- amorphous gallium zinc oxide with an atomic Ga:Zn ratio of 2:1, H on metal at an O vacancy holding one H (charge -1; with two electrons trapped on metals): DFT (r2SCAN) (remark: such values missed their lab check, which had only other elements; a learned potential made the glass; some sites may ionize in a larger cell; some sites include a lasting rearrangement of the glass) size of the quadrupole coupling C_Q of ²H (mean over 26 sites) 0.071 MHz, size of the quadrupole coupling C_Q of ²H (lowest of 26 sites) 0.035 MHz, size of the quadrupole coupling C_Q of ²H (highest of 26 sites) 0.093 MHz, scatter (1σ) of the size of the quadrupole coupling C_Q of ²H (over 26 sites) 0.017 MHz, size of the quadrupole coupling C_Q of ²H (mean over the 5 sites where it's bonded to 1 Ga) 0.075 MHz, size of the quadrupole coupling C_Q of ²H (mean over the 8 sites where it's bonded to 2 Ga) 0.074 MHz
- amorphous In-Ga-Zn oxide (In:Ga:Zn = 2:1:2), H on metal at an O vacancy holding one H (charge +1): HSE06 on r2SCAN geometries (remark: such values missed their lab check, which had only other elements; a learned potential made the glass; some sites include a lasting rearrangement of the glass) size of the quadrupole coupling C_Q of ²H (mean over 21 sites) 0.063 MHz, size of the quadrupole coupling C_Q of ²H (lowest of 21 sites) 0.035 MHz, size of the quadrupole coupling C_Q of ²H (highest of 21 sites) 0.089 MHz, scatter (1σ) of the size of the quadrupole coupling C_Q of ²H (over 21 sites) 0.017 MHz, size of the quadrupole coupling C_Q of ²H (mean over the 4 sites where it's bonded to 1 Ga and 1 Zn) 0.076 MHz, size of the quadrupole coupling C_Q of ²H (mean over the 3 sites where it's bonded to 1 In and 1 Zn) 0.063 MHz
- amorphous Ga-Zn oxide (Ga:Zn = 5:1), H on metal at an O vacancy holding one H (charge -1; with two electrons trapped on metals): HSE06 on r2SCAN geometries (remark: such values missed their lab check, which had only other elements; a learned potential made the glass; some sites include a lasting rearrangement of the glass) size of the quadrupole coupling C_Q of ²H (mean over 27 sites) 0.077 MHz, size of the quadrupole coupling C_Q of ²H (lowest of 27 sites) 0.039 MHz, size of the quadrupole coupling C_Q of ²H (highest of 27 sites) 0.111 MHz, scatter (1σ) of the size of the quadrupole coupling C_Q of ²H (over 27 sites) 0.019 MHz, size of the quadrupole coupling C_Q of ²H (mean over the 8 sites where it's bonded to 1 Ga) 0.074 MHz, size of the quadrupole coupling C_Q of ²H (mean over the 10 sites where it's bonded to 2 Ga) 0.087 MHz
- In-Ga-Zn oxide (amorphous, 2:1:3 metal atomic ratio), H on metal at an O vacancy holding one H (charge +1): HSE06 on r2SCAN geometries (remark: such values missed their lab check, which had only other elements; a learned potential made the glass; some sites include a lasting rearrangement of the glass) size of the quadrupole coupling C_Q of ²H (mean over the 6 sites where it's bonded to 1 In and 1 Zn) 0.051 MHz